| Compound | Space group | Theory | Remark | Result |
|---|---|---|---|---|
| Co1 Li4 O6 Ti1 | C2 | r2SCAN+U | - | electron mass (along b) 3.3 m_e; electron mass (at 10° from the normal to the bc plane) 6.3 m_e; electron mass (at 10° from c) 10 m_e |
| Cu1 Ga1 Zr4 | I422 | r2SCAN | metallic, and in good metals electrons carry most of the heat | electronic thermal conductivity by Wiedemann Franz at 300 K 7.4 W/(m K); bulk over shear modulus 3.09; longitudinal sound speed 4.80 km/s; transverse sound speed 2.28 km/s; mean sound speed 2.56 km/s; Debye temperature 283 K; minimum lattice thermal conductivity 0.72 W/(m K) |
| Zr5Fe4Co | P4/mmm | r2SCAN | metallic, and in good metals electrons carry most of the heat | bulk over shear modulus 2.32; longitudinal sound speed 5.25 km/s; transverse sound speed 2.75 km/s; mean sound speed 3.08 km/s; Debye temperature 362 K; minimum lattice thermal conductivity 0.93 W/(m K) |
| Sm2Mo3O12 | C2/c | r2SCAN | - | electron density of states mass 4.0 m_e; effective density of conduction states at 300 K 2e+20 per cm³; distance to the next conduction band 0.00 eV; hole mass 10 m_e; hole density of states mass 13 m_e; effective density of valence states at 300 K 1.1e+21 per cm³ |
| Al1 Ru2 Y2 | Cmce | r2SCAN | - | field gradient Vzz (Y) -4.36 ×10²¹ V/m²; field gradient's asymmetry (Y) 0.36; field gradient Vzz (Ru) -16.8 ×10²¹ V/m²; field gradient's asymmetry (Ru) 0.17; quadrupole coupling size (Ru) 187 MHz; highest NQR line (Ru) 55.7 MHz |
| Hf1 K1 Na1 S3 | C2/m | r2SCAN | - | quadrupole coupling size (Hf) 174 MHz; highest NQR line (Hf) 37.2 MHz |
| La1 Mg2 Ru1 | Pnma | r2SCAN | - | absorption of a small sphere in water (400 to 700 nm) 16 μm²/μm³; absorption of a small sphere in water (700 to 1350 nm) 6.2 μm²/μm³ |
| Sr3Ga2O6 | I4/mmm | GW (G0W0 from r2SCAN) | - | theoretical band gap 3.41 eV |
| HfSbAs | P4/nmm | r2SCAN | - | states at the Fermi level 0.43 per eV per atom |
| Y3RhAg2 | Cmmm | r2SCAN | - | width of hyperbolic range 0.00 eV; mean interband ε2 from 800 to 2500 nm 19 |
| ordered Mg2.5Zn0.5Sn2 | P4/mmm | r2SCAN | - | states at Fermi level with spin-orbit coupling 0.41 per eV per atom |
| Fe1 Pd7 | I4/mmm | r2SCAN | - | net moment 0.72 μB/atom |